First-principles data

[DFT (r2SCAN)] wurtzite GaN, interstitial Fe (Feᵢ), +1 charge state with 3 unpaired e⁻: interatomic distance r between Fe and its 4th–6th closest Ga atoms = 2.52 angstrom, bond-stretching force constant k between Fe and its 4th through 6th closest Ga atoms = 3.7 eV/Å²